Simulation summary

| Compound | System | Method | Remark | O 1s BE shift (initial state only) vs. mean O BE of the defect-free film [eV] | Initial-state oxygen 1s core-electron binding energy minus that of the same atom without the defect [eV] |
|---|---|---|---|---|---|
| amorphous mixed oxide of indium, gallium and zinc in the atomic proportions 5:1:3 | O atom (bonded to 2 In and 2 Zn; 3.24 Å from the defect) at interstitial H (charge -1; as H on metal; nearest metals Zn at 1.7 Å, In at 1.9 Å, Zn at 2.5 Å, Ga at 2.9 Å and In at 3.2 Å) | DFT (r2SCAN) | not checked against measurements; a learned potential made the glass; usually not the lowest form at this charge; without the cell's charged background, about 0.2 eV higher per unit of positive charge; with the core hole its sign may differ | 0.12 | -0.04 |
| amorphous mixed oxide of indium, gallium and zinc in the atomic proportions 4:1:1 | O atom (bonded to 2 In and 2 Ga; 2.70 Å from the defect) at an O vacancy holding two H (charge 0; as two H on metals; the missing O was bonded to 4 In; nearest metals In at 2.1 Å, In at 2.2 Å, In at 2.3 Å, In at 2.4 Å and Ga at 3.2 Å) | DFT (r2SCAN) | not checked against measurements; a learned potential made the glass; with the core hole its sign may differ | 0.36 | -0.21 |